[BEEF-vdW] L12 TiPt3 (No. 221): density of states within about 0.4 eV of the Fermi energy = 0.857 states/eV per atom
[LDA] HfZr2Se2Te4 (No. 8): density of states within about 0.2 eV of the Fermi energy = 0.244 states/eV per atom
[PET-OMat-S (machine-learned potential)] Cu2GaAsSe4 (No. 121) (remark: doubtful: the cell is unstable against strain in DFT): elastic modulus C44 = 2.99 GPa, Poisson's ratio from the Hill-averaged bulk and shear moduli = 0.450, isotropic aggregate V_P = 3.592 km s⁻¹, S-wave velocity of the polycrystalline material = 1.087 km s⁻¹, elastic Debye temperature θ_D = 128.2 K
[PBE0] chalcopyrite cadmium silicon diarsenide: computed energy band gap = 2.05 eV; vs experimental value: band gap 1.55 eV (chalcopyrite, at Γ)
[PBEsol] Ti3Ni2Au3 (No. 189): density of states within about 0.4 eV of the Fermi energy = 0.910 states/eV per atom
[PBEsol+DMFT] TaWV2S8 (No. 187): maximum long-time d-shell magnetic moment in the paramagnetic phase = 0.591 μB, largest equal-time local magnetic moment of any d shell = 1.849 μB
[SevenNet-l3i5 (machine-learned potential)] Pt3ZnPb2 (No. 63) (remark: doubtful: it relaxed to a cell whose proportions differ from the given one's by over 8%): isotropic shear modulus μ (Hill approximation) = 24.83 GPa, aggregate Young's modulus Y (VRH) = 68.49 GPa, maximum phonon frequency at Γ (simulation cell) = 219.5 cm-1, Poisson's ratio from the Hill-averaged bulk and shear moduli = 0.379, isotropic aggregate V_P = 3.005 km s⁻¹, S-wave velocity of the polycrystalline material = 1.326 km s⁻¹
[HLE16] BiF3 (P-3c1), (0001) surface, 3.6 Å film: ionization energy = 10.21 eV
[HSE06] Cd5ZnO6 (No. 12): average volume per atom = 12.5 Å^3/atom
[PBEsol] Nb8ReN9 (No. 160), two solute atoms far from each other (remark: doubtful: the cell, or its vacuum, may be too small for this result): binding energy E_b of the defect pair (negative for attraction) = 0.478 eV
[r2SCAN] BaSrBiAt (No. 160): ΔE_f = -1.55 eV/atom
[r2SCAN] Zr2ZnN (No. 166): unit cell dimension a = 3.278 Å, length of lattice vector c = 20.73 Å, ρ_calc = 6.762 g cm⁻³, mean nearest-neighbor separation = 2.428 Å, shortest nearest-neighbor distance = 2.270 Å
[PET-OMat-S (machine-learned potential)] Sc2Pt2In (No. 127): average volume per atom = 19.4 Å^3/atom
[HLE17] Sr2Ca6IrPd (Fm-3m), neutral Sr-on-Ca antisite, 40-atom cell: density of states within about 0.4 eV of the Fermi energy = 0.774 states/eV per atom
[r2SCAN] Pt5SnSb (P4/mmm), neutral Pt vacancy (10-fold site), 28-atom cell: avg. 1NN radial relaxation around the defect (+ outward, − inward) = -0.039 Å, largest host-atom relaxation distance = 0.101 Å
[GAM] Sc7CoCl12 (No. 148), Co_Cl^{0} defect (site 1 of 2), pure-element reservoirs, 40-atom supercell (remark: doubtful: it includes the strain energy of another functional's geometry): defect formation energy = 5.61 eV
[SCAN] Co2PdSe4 (No. 12) (remark: doubtful: it includes the strain energy of another functional's geometry): ΔE_f = -0.33 eV/atom
[LDA] chalcopyrite silver gallium disulfide, Pb_Ga defect, 1/16 substitution (remark: doubtful: the moment doesn't fit the electron count, so bands are partly filled on this k-mesh): total spin moment per cell = 0.748 μB, maximum atom-resolved spin moment = 0.136 μB
[PBEsol] AgGa2Se4 (No. 111), Vac_Se^{0} defect, pure-element reservoirs, 28-atom supercell: defect formation energy = 1.26 eV
[PET-OMat-S (machine-learned potential)] Hf2CrIn (No. 123), (110) slab, 6.9 Å thick: surface energy = 1.69 J m⁻²
[PBEsol] IrRhZnSi (No. 216): wavenumber of the lowest-lying optical phonon at the Brillouin zone centre (negative if imaginary) = 162.5 cm-1
[HSE06+D3] AsSe2 (No. 12), 2D slab, thickness 1 layer: computed lowest direct bandgap = 2.168 eV
[HSE06] FeCoHfSi2 (No. 119), (100) slab, 5.6 Å thick: work function φ = 4.67 eV
[PBEsol] CaPd2InGa (No. 129): average volume per atom = 20.0 Å^3/atom
[vdW-DF3-opt1] SrPSe3 (No. 14), (110) slab, 9.2 Å thick: electron affinity = 4.86 eV
[r2SCAN+rVV10] Nb2Pt3S6Se4 (No. 156), Ta_Nb defect (next to 6 S), 1/6 substitution: unit cell dimension a = 3.538 Å, mean dopant-site bond length (CN = 6) = 2.487 Å, relative change in volume per atom = 0.377 %
[PBEsol+DMFT] RuPtO4 (No. 109), Vac_Ru^{0} defect, supercell size: 24 atoms: maximum long-time d-shell magnetic moment in the paramagnetic phase = 1.699 μB, largest equal-time local magnetic moment of any d shell = 2.241 μB
[r2SCAN] LaCoO3 (R-3c), neutral O vacancy, 40-atom cell: total spin moment per cell = 14 μB, maximum atom-resolved spin moment = 2.142 μB
[PBEsol] Co3PtNi2 (No. 12), (100) slab, 11.4 Å thick: density of states within about 0.2 eV of the Fermi energy = 1.175 states/eV per atom, near-E_F spin polarization = -68.48 %, maximum atom-resolved spin moment = 1.922 μB
[optB88-vdW] PtAg3 (No. 221), Zn_Pt defect, 1/8 substitution: density of states within about 0.4 eV of the Fermi energy = 0.274 states/eV per atom
[MACE-MPA-0 (machine-learned potential)] PdNi5Te8 (No. 216): isotropic shear modulus μ (Hill approximation) = 25.61 GPa, aggregate Young's modulus Y (VRH) = 68.93 GPa, elastic modulus C11 = 103.7 GPa, elastic modulus C12 = 59.96 GPa, elastic modulus C44 = 28.46 GPa, maximum phonon frequency at Γ (simulation cell) = 213.6 cm-1
[MS1] AgBC4N4 (silver tetracyanoborate) (No. 215), Ga_N defect, 1/16 substitution: total spin moment per cell = 2 μB, maximum atom-resolved spin moment = 0.795 μB